Crystal  Case  Theory  Bader charge on Cu in the ground state [e]  Final-state Bader charge of Cu, including the core-hole charge [e]
pristine Cu(100)  surface Cu atom (bonded to 8 Cu, and to N of the adsorbate; 0.1 Å above the adsorbate-free surface's top heavy atom; one of 4 alike) beside intact adsorbed NO, coverage 0.99 per nm²  r2SCAN on r2SCAN+rVV10 geometries  0.16  0.61